Cu2HgSnS4 in I-42m, Mo substituting for Hg, 1 in 4; rMS-RPBEl (remark: doubtful: the moment doesn't fit the electron count, so bands are partly filled on this k-mesh); total magnetization of the cell 1.103 Bohr magnetons; maximum spin magnetic moment on a single atom 0.819 Bohr magnetons